First-principles data

An ordered monolayer of the alkene C20H40 (Ge-H* + R-CH=CH2 → Ge-CH2CH2R*, R = octadecyl) on Ge(111), with one H on each top Ge atom (4.81 molecules per nm², 2 per cell) was studied in rev-vdW-DF2, where its no. of gauche bonds in tails equals 0 per cell, its number of adsorbate–surface bonds averaged over the molecules equals 1 per molecule and its mean bond length between adsorbate C and surface Ge equals 2.01 Å. Within rev-vdW-DF2, an ordered monolayer of the alcohol C10H5F17O (R-OH → RO* + H*, R = 1H,1H,2H,2H-perfluorodecyl, H* on a surface anion) on clean monoclinic HfO2(001) (coverage 2.53 molecules nm⁻², 2 per surface cell) is found to have a no. of gauche bonds in tails of 1 per cell, a number of adsorbate–surface bonds averaged over the molecules of 3 per molecule, a mean bond length between adsorbate O and surface Hf of 2.16 Å and a mean bond length between adsorbate F and surface Hf of 2.79 Å. Within rev-vdW-DF2, an ordered monolayer of the alcohol C4H10O (R-OH → RO* + ½ H2, R = butyl) on clean iridium (111) surface (coverage 4.49 molecules nm⁻², 2 per surface cell) is found to have a no. of gauche bonds in tails of 0 per cell, a number of adsorbate–surface bonds averaged over the molecules of 1 per molecule and a mean bond length between adsorbate O and surface Ir of 2.02 Å. An ordered monolayer of the phosphonic acid C10H6F17O3P (R-PO(OH)2 → RPO3H* + ½ H2, R = 1H,1H,2H,2H-perfluorodecyl) on clean ruthenium (0001) surface (coverage 2.65 molecules nm⁻², 1 per surface cell) was studied in rev-vdW-DF2, where its no. of gauche bonds in tails equals 0 per cell, its number of adsorbate–surface bonds averaged over the molecules equals 3 per molecule and its mean bond length between adsorbate O and surface Ru equals 2.23 Å. An ordered monolayer of the amine C18H39N (R-NH2 → RNH2*, R = octadecyl) on clean nickel (111) surface (coverage 3.85 molecules nm⁻², 1 per surface cell) was studied in rev-vdW-DF2, where its no. of gauche bonds in tails equals 0 per cell, its number of adsorbate–surface bonds averaged over the molecules equals 1 per molecule and its adsorbate–substrate bond distance r(N–Ni) equals 2.06 Å. Within rev-vdW-DF2, an ordered monolayer of the alcohol C10H5F17O (R-OH → RO* + ½ H2, R = 1H,1H,2H,2H-perfluorodecyl) on bare Ta(110) (3.72 molecules per nm², 2 per cell) is found to have a no. of gauche bonds in tails of 0 per cell, a number of adsorbate–surface bonds averaged over the molecules of 3 per molecule and a mean bond length between adsorbate O and surface Ta of 2.23 Å. An ordered monolayer of the thiol C4H10S (R-SH → RS* + H*, R = butyl, H* on a surface anion) on bare (10-10) surface of AlN (coverage 2.59 molecules nm⁻², 2 per surface cell) was studied in rev-vdW-DF2, where its no. of gauche bonds in tails equals 0 per cell, its number of adsorbate–surface bonds averaged over the molecules equals 2 per molecule and its mean bond length between adsorbate S and surface Al equals 2.47 Å. An ordered monolayer of the phosphonic acid C10H6F17O3P (R-PO(OH)2 → RPO3H* + H*, R = 1H,1H,2H,2H-perfluorodecyl, H* on a surface anion) on bare GaN(10-10) (2.43 molecules per nm², 2 per cell) was studied in rev-vdW-DF2 (remark: protons moved, so the layer isn't quite the equation's product), where its no. of gauche bonds in tails equals 1 per cell, its number of adsorbate–surface bonds averaged over the molecules equals 2 per molecule and its mean bond length between adsorbate O and surface Ga equals 1.85 Å. Within rev-vdW-DF2, an ordered monolayer of the alcohol C18H38O (R-OH → RO* + H*, R = octadecyl, H* on a surface anion) on bare tetragonal SrTiO3(001), TiO2-ended (coverage 3.3 molecules nm⁻², 1 per surface cell) is found to have a no. of gauche bonds in tails of 0 per cell, a number of adsorbate–surface bonds averaged over the molecules of 1 per molecule and an adsorbate–substrate bond distance r(O–Ti) of 1.82 Å. An ordered monolayer of the sulfonic acid C18H38O3S (R-SO3H → RSO3* + ½ H2, R = octadecyl) on bare Pt(111) (3.75 molecules per nm², 1 per cell) was studied in rev-vdW-DF2, where its no. of gauche bonds in tails equals 0 per cell, its number of adsorbate–surface bonds averaged over the molecules equals 2 per molecule and its mean bond length between adsorbate O and surface Pt equals 2.14 Å. Within rev-vdW-DF2, an ordered monolayer of the phosphonic acid C8H19O3P (R-PO(OH)2 → RPO3H* + ½ H2, R = octyl) on clean titanium (0001) surface (coverage 3.85 molecules nm⁻², 2 per surface cell) (remark: r2SCAN+rVV10's magnetism here may be an artefact; a packing with broken molecules is lower, so the layer may not last; without spin, though the layer may be magnetic) is found to have a no. of gauche bonds in tails of 0 per cell, a number of adsorbate–surface bonds averaged over the molecules of 4 per molecule and a mean bond length between adsorbate O and surface Ti of 2.19 Å. An ordered monolayer of the carboxylic acid C19H38O2 (R-COOH → RCOO* + H*, R = octadecyl, H* on a surface anion) on clean wurtzite ZnO(10-10) slab (coverage 4.47 molecules nm⁻², 3 per surface cell) was studied in rev-vdW-DF2, where its no. of gauche bonds in tails equals 0 per cell, its number of adsorbate–surface bonds averaged over the molecules equals 1.33 per molecule and its mean bond length between adsorbate O and surface Zn equals 1.96 Å. Within rev-vdW-DF2, an ordered monolayer of the phosphonic acid C18H39O3P (R-PO(OH)2 → RPO3H* + ½ H2, R = octadecyl) on bare Rh(111) (4.02 molecules per nm², 1 per cell) is found to have a no. of gauche bonds in tails of 0 per cell, a number of adsorbate–surface bonds averaged over the molecules of 2 per molecule and a mean bond length between adsorbate O and surface Rh of 2.13 Å. Within rev-vdW-DF2, an ordered monolayer of the phosphonic acid C8H19O3P (R-PO(OH)2 → RPO3H* + ½ H2, R = octyl) on bare Cu(110) (3.72 molecules per nm², 1 per cell) is found to have a no. of gauche bonds in tails of 0 per cell, a number of adsorbate–surface bonds averaged over the molecules of 3 per molecule and a mean bond length between adsorbate O and surface Cu of 2.06 Å. Within rev-vdW-DF2, an ordered monolayer of the thiol C11H22S (R-SH → RS* + H*, R = undec-10-enyl, H* on a surface anion) on clean monoclinic ZrO2(-111) (coverage 4.51 molecules nm⁻², 2 per surface cell) (remark: protons moved, so the layer isn't quite the equation's product) is found to have a no. of gauche bonds in tails of 0 per cell, a number of adsorbate–surface bonds averaged over the molecules of 1 per molecule and a mean bond length between adsorbate S and surface Zr of 2.77 Å. Within rev-vdW-DF2, an ordered monolayer of the sulfonic acid C8H18O3S (R-SO3H → RSO3* + ½ H2, R = octyl) on bare (110) surface of NiAl (coverage 3.46 molecules nm⁻², 2 per surface cell) is found to have a no. of gauche bonds in tails of 0 per cell, a number of adsorbate–surface bonds averaged over the molecules of 2 per molecule and a mean bond length between adsorbate O and surface Al of 1.92 Å. An ordered monolayer of the amine C4H11N (R-NH2 → RNH2*, R = butyl) on bare β-Ga2O3(010) (1.46 molecules per nm², 1 per cell) was studied in rev-vdW-DF2, where its no. of gauche bonds in tails equals 1 per cell, its number of adsorbate–surface bonds averaged over the molecules equals 1 per molecule and its adsorbate–substrate bond distance r(N–Ga) equals 2.01 Å. Within rev-vdW-DF2, an ordered monolayer of the alcohol C4H10O (R-OH → RO* + H*, R = butyl, H* on a surface anion) on bare (100) surface of MgO (coverage 4.55 molecules nm⁻², 2 per surface cell) (remark: protons moved, so the layer isn't quite the equation's product) is found to have a no. of gauche bonds in tails of 0 per cell, a number of adsorbate–surface bonds averaged over the molecules of 1 per molecule and a mean bond length between adsorbate O and surface Mg of 2.08 Å. An ordered monolayer of the carboxylic acid C12H24O2 (R-COOH → RCOO* + H*, R = undecyl, H* on a surface anion) on bare rutile TiO2(110) (coverage 2.61 molecules nm⁻², 1 per surface cell) was studied in rev-vdW-DF2 (remark: sensitive to the slab's thickness), where its no. of gauche bonds in tails equals 0 per cell, its number of adsorbate–surface bonds averaged over the molecules equals 2 per molecule and its mean bond length between adsorbate O and surface Ti equals 2.08 Å. An ordered monolayer of the carboxylic acid C5H10O2 (R-COOH → RCOO* + ½ H2, R = butyl) on clean rhenium (0001) surface (coverage 3.81 molecules nm⁻², 1 per surface cell) was studied in rev-vdW-DF2, where its no. of gauche bonds in tails equals 0 per cell, its number of adsorbate–surface bonds averaged over the molecules equals 2 per molecule and its mean bond length between adsorbate O and surface Re equals 2.14 Å. An ordered monolayer of the carboxylic acid C13H26O2 (R-COOH → RCOO* + ½ H2, R = dodecyl) on bare (100) surface of TiC (coverage 4.29 molecules nm⁻², 2 per surface cell) was studied in rev-vdW-DF2, where its no. of gauche bonds in tails equals 0 per cell, its number of adsorbate–surface bonds averaged over the molecules equals 2 per molecule and its mean bond length between adsorbate O and surface Ti equals 2.06 Å.